First-principles data

Formula	Symmetry	Case	Theory	Remark	Result
aqueous oxidation of the Si-Ge bond of SiH-Ge at a corner of a ten-atom cage cut from silicon and capped with H, as on a (111) face, with Si elsewhere (a cluster model of SiGe) by peracetic acid	-	oxidation by a one-step mechanism, 1 mol dm⁻³ etchant, 3 explicit water molecules added	ωB97M-V/C-PCM//B3LYP-D4	this method missed its lab check	ΔG(separated reactants → reactant complex) at 25 °C 36.2 kJ/mol; Gibbs free energy of activation from the separated reactants, Si–O and Ge–O forming, Si–Ge and O–O breaking, H transferred, T = 25 °C 141.7 kJ/mol; Gibbs free energy of the product complex relative to the separated reactants at 25 °C -363.2 kJ/mol
post-reaction complex of the abstraction RuCl4 + CH3 → RuCl3 + CH3Cl in the gas phase	-	doublet state	ωB97X-D3(BJ)	-	Ru-Cl internuclear distance for the bond broken in going from reactants to products 2.45 Å; Mayer bond order for the ruthenium–chlorine bond that undergoes cleavage in the reaction 0.46; C–Cl separation for the bond created by the reaction 1.79 Å; Mayer bond order (MBO) of the C–Cl bond created during the reaction 0.89
InGaZnO4	P2/m	Co incorporated on the Ga sublattice (CoGa), Ga and Zn ordered in rows, charge -1, spin 3/2, about Cs symmetry, nucleus: Zn with 4 O at 1.94 to 2.01 Å, 3.31 Å from the atom with the most spin, mean of 2 alike	HSE06 hybrid DFT	the isotropic part lacks core polarization	⁶⁷Zn Fermi contact parameter a 0.78 MHz; Zn-67 anisotropic HFCC A_dip (A∥ = A_iso + 2A_dip) 0.14 MHz
clean β-Ga2O3(010) slab	-	ordered monolayer of the phosphonic acid C10H6F17O3P (R-PO(OH)2 → RPO3H* + H*, R = 1H,1H,2H,2H-perfluorodecyl, H* on a surface anion), Γ = 2.91 molecules nm⁻², 2/cell	BEEF-vdW on rev-vdW-DF2 geometries	this kind of calculation missed its lab check; such changes were mostly too negative; protons moved, so the layer isn't quite the equation's product; includes a rearrangement of the surface	Φ_coated − Φ_uncoated (step in E_vac at zero band bending) 0.74 eV
H-terminated Si(111) (apart from the reaction site)	-	gain peak (mostly the symmetric Si-H stretch of SiH3 bonded to Si) in the infrared difference spectrum (after less before, reacting groups only, field normal to the surface, 20 cm-1 line width) of the step Si2H6(g) → Si2H5* + H* (at two neighbouring top atoms (bare Si and bare Si)), 1.2 nm² surface cell	r2SCAN+rVV10	not checked against measurements; the product may have lower forms	increase in infrared intensity per cell (equivalent single line of the same height) 57 km/mol
gaseous GeCpMe3	-	name: (cyclopentadienyl)trimethylgermane	binary-encounter-Bethe (BEB) theory on G0W0 levels//ωB97X-D3(BJ)	this method missed its lab check	maximum total electron ionization cross section σ_max 26.0 Å²
AlP (F-43m) at 6.25% S occupancy of the P site (1.5×10²¹ S atoms per cm³)	-	neutral dopants on a regular lattice, r2SCAN cell of the dopant-free crystal, SOC off	HSE06 on r2SCAN geometries	this method missed its lab check	calculated Eg(doped) − Eg(undoped), taken between host-like band edges 0.004 eV
amorphous Al2O3 film on a monolayer of MoS2	-	O dangling bond (backed by two Al) (charge +1; 0.1 Å into the amorphous Al2O3 from the interface; nearest its centre are O at 0.0 Å, S at 1.5 Å and Al at 1.9 Å) in a stack	PBEsol on HSE06+D3(BJ) geometries	atoms' shifts narrowly missed their lab check; one small model of the interface; includes a wider rearrangement of the stack; atoms move off their sites; the defect has rebonded away from its first site	defect-induced Al 2p BE shift in the initial-state approximation (one atom, 3.5 Å from the defect center) 0.48 eV; defect-induced O 1s BE shift in the initial-state approximation (one atom, 3.5 Å from the defect center) 0.02 eV; defect-induced Mo 3d BE shift in the initial-state approximation (one atom, 3.6 Å from the defect center) 0.24 eV; defect-induced O 1s BE shift in the initial-state approximation (one atom, 3.6 Å from the defect center) 0.31 eV
hydroxylated monoclinic HfO2 (-111) with terminal and bridging OH densities of 2.3 and 2.3 nm⁻²	-	one impact of a neutral 25 eV Ar atom, along the normal, straight-in line passing 0.89 Å from O (z = −1.8 Å) and 1.97 Å from O (z = −1.3 Å), z from the top, slab at 0 K, depth convention positive below the host's highest atom	r2SCAN molecular dynamics	one trajectory, not a mean	projectile depth at 1.2 fs -2.23 Å; projectile depth at 7.1 fs -1.58 Å; projectile depth at 13 fs -0.93 Å; projectile depth at 18.9 fs -0.28 Å; projectile depth at 26.3 fs 0.44 Å; projectile depth at 33.4 fs 0.90 Å
the aqueous cleavage of the Hf-O bond of Hf(OSiH3)2(OH)-OSiH3 (a cluster model of a silicate of Hf) by HCl	-	3 further explicit waters, etchant at 1 mol/L, its parts already together, a path on which the metal first binds the new group	PBE0-D3(BJ)/SMD//B3LYP-D4	this method missed its lab check; includes the metal's uptake of water; the metal may hold too few waters; forms with a further bridge, which can be much lower, were left out	Gibbs free energy of the product complex relative to the separated reactants at 25 °C -39.3 kJ/mol
gaseous ZrBr2	-	name: zirconium dibromide	binary-encounter-Bethe (BEB) theory on G0W0 levels//ωB97X-D3(BJ)	not checked against measurements	total electron impact ionisation cross-section at 8 eV 0.0650 Å²; total electron impact ionisation cross-section at 10 eV 0.597 Å²; total electron impact ionisation cross-section at 12 eV 1.70 Å²; total electron impact ionisation cross-section at 15 eV 4.54 Å²; total electron impact ionisation cross-section at 20 eV 8.12 Å²; total electron impact ionisation cross-section at 30 eV 12.0 Å²
extra Ni atom in phosphosilicate glass with one P to eight Si	-	q = +1 e, Fermi level in mid-gap, arithmetic mean over the global-minimum sites of the cells	DD-PBE0 on r2SCAN geometries	not checked against measurements; the glass is a bond-switching model	solution energy relative to a free nickel atom -2.67 eV
a shorted capacitor of polar (Pca21) ZrO2 (001) between W(110) electrodes	-	8 cation planes thick, bcc W strained to fit the film, abrupt single-domain model, polarization counted from cubic fluorite, with 1/2 N added for each outermost cation at its top interface, polarized toward the top interface	r2SCAN+rVV10	not checked against measurements	zero-field OOP polarization of the mid-film geometry (ref. cubic fluorite) 52.7 μC/cm²; D-field in the middle of the film 52.5 μC/cm²; out-of-plane lattice strain in the center of the film relative to bulk under the same in-plane strain -0.1 %; mean out-of-plane polar cation–anion displacement δz in the bulk crystal 0.29 Å
amorphous multicomponent oxide with In, Ga and Zn cations in a mole ratio of 3:1:1	-	Zn atom (neighbours O at 1.98, 2.02, 2.08, 2.14 and 2.17 Å; nearest metal In at 2.89 Å), quenched structure 7, no defects	r2SCAN meta-GGA	not checked against measurements; a learned potential made the glass	initial-state Zn 1s core-level binding energy shift relative to the Zn average in the defect-free film 0.03 eV
missing As atom near the interface of Al2O3 on In0.5Ga0.5As(001) terminated by cations	-	4.9 Å into the In0.5Ga0.5As from interface 1, the upper cation-terminated (001) face of In0.5Ga0.5As against Al2O3, site bonded to 2 Ga + 2 In	HISS	one site in one model; shallow levels aren't counted; includes a wider rearrangement of the stack	stable charge state across the In0.5Ga0.5As band gap 1 e
atomic Br adsorbed on Al-terminated D023-ZrAl3(110)	-	-	optB88-vdW//rev-vdW-DF2	the same calculation in rev-vdW-DF2 missed its lab check	adsorption energy (negative values indicate binding) -3.62 eV; formation energy ΔEf with respect to gaseous HBr and H2 -1.99 eV